Calculated properties

Compound & Symmetry & Method & Mean bond length between the Sn site and its 3 nearest neighbours [Å] \\
\hline
SnZrS2Te2 & Cm & r2SCAN+D3(BJ) & 2.665 \\
cesium potassium tin oxide (CsKSn2O3) & C2 & r2SCAN & 2.057 \\